Computed values

| Compound | Space group | Method | N(EF) [per eV per atom] |
|---|---|---|---|
| FeCoNiIr | #47 | r2SCAN | 0.81 |
| AuCr4Se8 | #216 | r2SCAN | 0.46 |
| NdScSb | I4/mmm | r²SCAN+rVV10 | 0.88 |
| Mg2Ag3Ga2 | Immm | r2SCAN | 0.29 |